Compound  Symmetry  System  Functional  Remark  Result
bare 4H-SiC(11-20)  -  etch step CH3F(g) → CH3 (on 1 Si) + F (on 1 Si) (CH3F breaking its C-F bond), 1.07 nm² cell  r2SCAN+rVV10  its electronic state is in doubt  ZPE correction to the reaction energy (separated reactants → product) 0.00 eV
Ge(100) slab with O surface coverage of 3.1 atoms per square nanometre, built from the bare p(2×2) surface with buckled dimers  -  reaction H2O(g) → O(surface) + H2(g), 1.28 nm² cell  rev-vdW-DF2//r2SCAN+rVV10  r2SCAN+rVV10 missed its lab check on metals; a rebuilt layer, which a real surface needn't reach  mean ΔE_rxn from zero up to this coverage -0.20 eV
tetragonal P42/nmc Hf₀.₅Zr₀.₅O₂ with Ce substituting 6.25% of the cations  -  clamped to the polar phase's (111) plane at +1% biaxial strain, in its own lowest orientation, one quasi-random Hf15Zr15Ce2O64 cell  r²SCAN  the same calculation in r2SCAN+rVV10 missed its lab check; the tetragonal cell is distorted, and is tetragonal only on average; functionals disagree widely; the atoms moved further after the cell was relaxed, which leaves some stress  average clamped static dielectric constant 37.5; static κ normal to the film at fixed strain, fourfold axis about 55° off the film normal 37.8; smallest principal component of the clamped static dielectric tensor 20.1; intermediate principal value of the clamped static dielectric tensor 43.8; greatest principal value of the static relative permittivity tensor at zero strain change 48.6
clean (110) surface of molybdenum  -  reaction AlMe2(OiPr) → C5H12AlO* + H* (by C-H scission; AlMe2(OiPr) = isopropoxodimethylaluminium), 1.12 nm² cell  optB88-vdW//r2SCAN+rVV10  not checked against measurements; other bonds change too  ΔE_rxn (separated reactants → adsorbed products) -3.31 eV
reaction Co(CH2CHCH2)(CO)3(g) + SiH3Cl(g) → CoSi(s) + 1/2 C2H4(g) + C2H2(g) + 3 CO(g) + 3/2 H2(g) + HCl(g)  -  -  optB88-vdW//rev-vdW-DF2  this method missed its lab check, putting depositions too far uphill  ΔE_rxn (electronic) 4.38 eV; thermodynamic driving force as ΔG of reaction at 200 °C, each gas at 1 bar 0.76 eV; thermodynamic driving force as ΔG of reaction at 300 °C, each gas at 1 bar 0.09 eV; thermodynamic driving force as ΔG of reaction at 400 °C, each gas at 1 bar -0.57 eV
bare β-Si3N4(0001)  -  surface N atom (bonded to 2 Si, and to C of the adsorbate; 0.3 Å below the adsorbate-free surface's top heavy atom) beside intact adsorbed acetic acid, coverage 0.67 per nm²  r2SCAN ΔSCF on r2SCAN+rVV10 geometries  its lab check passed, but had no case like this; the surface is metastable, as it has a lower form; at best metastable, as a reacted form is lower  N 1s BE (vs. E_vac of the adsorbate-free surface, one-point calibration to experiment) 403.79 eV; ΔBE(N 1s) vs. the substrate peak 1.15 eV; initial-state contribution to the substrate-referenced nitrogen 1s binding-energy shift 1.12 eV; final-state (screening) contribution to the N 1s binding energy shift from the substrate line 0.03 eV
gas-phase dissociation InF3(NHMe2) → InF2(NHMe2) + F  -  -  PBE0-D3(BJ)//ωB97X-D3(BJ)  not checked against measurements  BDE(0 K) 4.67 eV
gas-phase reaction La(dmap)3 + H2O → La(OH)(dmap)2 + Hdmap  -  dmap: 1-dimethylamino-2-propoxo  ωB97M-V//PBE0-D3(BJ)  not checked against measurements; the saddle lies below the separated products; the reactants first form a complex; the barrier from the reactants' complex may be much higher  one-step enthalpic barrier at 298 K, measured from the isolated reactants -61.4 kJ/mol; single-step Gibbs energy of the transition state relative to separated reactants at 298 K and 1 bar -12 kJ/mol; single-step Gibbs energy of the transition state relative to separated reactants at 500 K and 1 bar 21 kJ/mol; single-step Gibbs energy of the transition state relative to separated reactants at 700 K and 1 bar 53 kJ/mol
dehydrated a-SiO₂ surface carrying free OH groups (1.4 per nm²) alongside strained, exposed Si atoms  -  C atom (bonded to H, O and C) of intact adsorbed MeCHO, coverage 0.69 per nm²  PBEsol ΔSCF on r2SCAN+rVV10 geometries  its lab check passed, but had no case like this; one small patch, and a learned potential made the glass; the surface is metastable, as it has a lower form; at best metastable, as a reacted form is lower; less sure, as electrons probably drifted into a level that the hole pulls down  C 1s BE (vs. E_vac of the adsorbate-free surface, one-point calibration to experiment) 294.33 eV
isolated neutral Be–Tl atom pair  -  lowest electronic state found, spin-unrestricted  scalar-relativistic r2SCAN  -  2M_S at R = 1.6 Å 3; 2M_S at R = 1.8 Å 3; 2M_S at R = 2 Å 1; 2M_S at R = 2.2 Å 1; 2M_S at R = 2.4 Å 1
rock-salt MgO  -  (001) film clamped to the lattice of VN, space group I4/mmm, pseudocubic axes a ≤ b, single domain at 0 K and fixed strain  r2SCAN+rVV10 with PBEsol's Born charges and ε∞  not checked against measurements; r2SCAN+rVV10 misses the rise in permittivity seen in real (Be,Mg)O films  average static dielectric constant 9.10; total (electronic + ionic) out-of-plane dielectric constant 12.0; static dielectric constant along a 7.66; static relative permittivity along the b axis 7.66; zero-frequency relative permittivity for E ∥ c 12.0
an isolated pair of neutral Ti and Cr atoms  -  lowest electronic state found, relative to the separate atoms  scalar-relativistic MP2  not checked against measurements; far from CCSD(T), as second order isn't enough  interaction energy at a separation of 1.1 Å 24.62 eV; interaction energy at a separation of 1.2 Å 9.561 eV; interaction energy at a separation of 1.3 Å 0.186 eV; interaction energy at a separation of 1.8 Å -5.866 eV
gas-phase dissociation NiCpF → NiCp + F  -  -  PBE0-D3(BJ)//ωB97X-D3(BJ)  not checked against measurements  BDE(0 K) 5.16 eV
B11 TiCu  -  r2SCAN structure  LAK + Boltzmann transport with a constant relaxation time  the same calculation in r2SCAN missed its lab check on Hall coefficients for a constant mean free path; a component's sign depends on the scattering that is assumed  low-field Hall coefficient R0 for H ∥ a at T = 295 K -0.917 ×10⁻¹⁰ m³/C; low-field ordinary RH (295 K, H ∥ c) 0.937 ×10⁻¹⁰ m³/C; low-field ordinary Hall constant at 295 K, averaged over field directions (positive if hole-like) -0.299 ×10⁻¹⁰ m³/C
an isolated pair of neutral Cl and Ta atoms  -  lowest electronic state found, head-on collision, by centre-of-mass energy  scalar-relativistic Hartree-Fock  not checked against measurements  distance of closest approach at 300 eV 0.826 Å; distance of closest approach at 1000 eV 0.586 Å; distance of closest approach at 3000 eV 0.4156 Å
adsorbed CHC on the Al/Sc-terminated (111) surface of Al₃Sc  -  1.16 nm² cell  rev-vdW-DF2  -  work function of the adsorbate-covered surface at 0.9 per nm² 4.25 eV; layer-averaged Bader charge of the adsorbates at a surface density of 0.9 nm⁻² -2.93 e
elementary step cyclo[C(CHCH)CHCHCHCHCH]* + O* -> cyclo[C(CHC)CHCHCHCHCH]* + OH* on the Ru(10-11) surface  -  -  RPBE//rev-vdW-DF2  not checked against measurements  ΔEr (each adsorbed species calculated separately) 0.26 eV
monoclinic InGaZnO₄ (IGZO)  P2/m  nearest-neighbor Oᵢ–Al(Ga) pair, Ga and Zn ordered in rows, charge 0, on the O site with 1 Ga at 1.94 Å and 3 In at 2.21 to 2.23 Å, atom: O with 1 O at 1.45 Å, 1 Al at 1.83 Å and 1 In at 2.19 Å, part of the defect  r2SCAN ΔSCF  such values missed their lab check  O 1s BE shift referenced to the mean over O sites in the pristine host 1.74 eV; initial-state contribution to the O 1s core-level shift relative to the average over O sites in the perfect crystal 1.20 eV; final-state term of the O 1s CLS (referenced to the mean of all O sites in the defect-free bulk) 0.54 eV
hydroxyl-covered (0001) face of alpha-Al₂O₃ bearing 15.3 bridged OH groups per square nanometre  -  N atom (in a molecule with no bond to the surface; bonded to 2 H and C; accepting an H bond from O) of intact adsorbed aniline, coverage 0.73 per nm²  r2SCAN+rVV10  -  interatomic distance between bonded N and H atoms 1.01 Å; interatomic distance between bonded N and C atoms 1.40 Å; H···A contact length of the accepted hydrogen bond (D = O) 2.02 Å; height above the topmost non-hydrogen atom of the adsorbate-free surface 2.8 Å
H-covered Si(001)-(2×1) with unrebonded SB step edges, apart from the reacting sites  -  reaction B2H6(g) → BH3* + BH3(g) (dissociative adsorption) at two neighbouring atoms of a step's edge (bare Si and bare Si), 4.73 nm² cell  RPBE//r2SCAN+rVV10  not checked against measurements  reactant adsorption energy (negative if bound) 0.16 eV; reaction energy after desorption of the gaseous product, relative to the separated reactants 1.12 eV
non-crystalline In-Ga oxide of metal composition In:Ga = 1:5  -  Ga atom (neighbours O at 1.84, 1.88, 1.92 and 1.92 Å; nearest metal Ga at 2.99 Å; 1.81 Å from the defect) at an O vacancy (charge +1; the missing O was bonded to 3 Ga; nearest metals Ga at 1.8 Å, Ga at 1.8 Å, Ga at 2.1 Å, Ga at 3.6 Å and Ga at 3.7 Å)  LAK on r2SCAN geometries  a learned potential made the glass; this form is never the stable one in HSE06  s-like net spin within the atom's PAW radius 0.006 electrons; spin-up minus spin-down p occupancy of the atom's PAW sphere 0.006 electrons; on-site d spin population (PAW sphere) 0.007 electrons
wurtzite GaN with Sc on 33.3% of the cation sites  -  (0001) film at -2% biaxial strain, one quasi-random Ga32Sc16N48 cell  r2SCAN+rVV10  not checked against measurements  lattice parameter a 3.233 Å; lattice constant c 5.296 Å
the aqueous equilibrium [Sn(H2O)5]²⁺ + C3H4N2 ⇌ [Sn(C3H4N2)(H2O)3]²⁺ + 2 H2O  -  ligand, in any protonation state: imidazole  r2SCAN-D4/SMD//B3LYP-D4 with 12 explicit outer waters  the same calculation in ωB97M-V/SMD missed its lab check; the method's mean absolute error on like measurements is 1.9 log units  log10 of the association constant at 25 °C -0.8
non-crystalline Ga-Zn oxide of metal composition Ga:Zn = 2:1  -  O atom (bonded to 2 Ga and 2 Zn; to 2 Ga and 1 Zn without the defect; 3.42 Å from the defect) at an O vacancy holding one H (charge +1; as H on metal; the missing O was bonded to 3 Ga; nearest metals Ga at 1.9 Å, Ga at 2.4 Å, Ga at 2.6 Å, Ga at 3.0 Å and Zn at 3.3 Å)  LAK on r2SCAN geometries  such values missed their lab check; a learned potential made the glass; includes a lasting rearrangement of the glass  C_Q(¹⁷O) 4.11 MHz
gas-phase reaction SnH2(py) → SnH2 + pyridine  -  py: pyridine  r2SCAN-D4//PBE0-D3(BJ)  not checked against measurements  BDE at 298 K 100.2 kJ/mol
amorphous In-Ga-Zn oxide (In:Ga:Zn = 5:1:3)  -  In atom (bonded to 5 O; 2.82 Å from the defect) at interstitial H (charge -1; as a hydroxyl; nearest metals Zn at 2.6 Å, In at 2.8 Å, In at 2.9 Å, In at 3.1 Å and In at 3.1 Å)  HSE06 on r2SCAN geometries  such values missed their lab check, which had only other elements; a learned potential made the glass; metals trap two of the electrons, and in HSE06 such forms are almost never as stable as charge +1; includes a lasting rearrangement of the glass  ¹¹⁵In quadrupole coupling C_Q (eQV_zz/h) -250 MHz
reaction Ir(hfac)* + O* → Ir* + CF3C(O)2CHC(CF3)O* on Ir(211)  -  hfac: hexafluoroacetylacetonate  harmonic transition-state theory on r2SCAN+rVV10//rev-vdW-DF2  the same calculation in rev-vdW-DF2 missed its lab check on barriers; the barrier may be too low, as DFT didn't follow the whole path; a much lower path may exist  common logarithm of the rate constant of the forward reaction in s⁻¹ per site, at 200 °C and unit coverages -9.8; common logarithm of the rate constant of the forward reaction in s⁻¹ per site, at 300 °C and unit coverages -6.0; common logarithm of the rate constant of the forward reaction in s⁻¹ per site, at 400 °C and unit coverages -3.3; log10 of the reverse rate constant in s⁻¹ at 300 °C, per site at unit coverages 4.6
wurtzite AlN with 37.5% Sc on the cation sublattice  -  stress-free, one quasi-random Al30Sc18N48 cell  GGA-PBEsol  -  lattice parameter a 3.289 Å; lattice constant c 4.971 Å
H₂O₂ on hydroxylated rutile SnO₂(110) (4.7 terminal OH, 4.7 bridging OH per nm²)  -  coverage 0.78 per nm², intact  r2SCAN+rVV10  not checked against measurements; depends on the slab's thickness  E_ads (negative for stable adsorption) -0.66 eV
polar orthorhombic (Pca21) HfO2 with Y on 3.12% of the cation sites and Ta on 3.12% of the cation sites  -  stress-free, one quasi-random Hf30YTaO64 cell  r2SCAN+rVV10  not checked against measurements  mean high-frequency relative permittivity 4.75
non-crystalline In-Zn oxide of metal composition In:Zn = 1:1  -  O atom (bonded to 2 In and 2 Zn; 3.63 Å from the defect) at an O vacancy (charge 0; the missing O was bonded to 1 In and 3 Zn; nearest metals Zn at 1.4 Å, Zn at 1.8 Å, Zn at 1.9 Å, In at 2.3 Å and Zn at 3.0 Å)  r²SCAN  such values missed their lab check; a learned potential made the glass  C_Q(¹⁷O) 2.31 MHz; asymmetry parameter η of the electric field gradient tensor 0.65
Si-terminated HfSi(210) (lattice parameters b < c < a) covered with atomic iodine  -  1.07 nm² cell  r2SCAN+rVV10//rev-vdW-DF2  not checked against measurements  integral formation energy per adsorbate at 6.5 nm⁻², referred to gaseous I2 -1.73 eV; integral formation energy per adsorbate at 7.5 nm⁻², referred to gaseous I2 -1.48 eV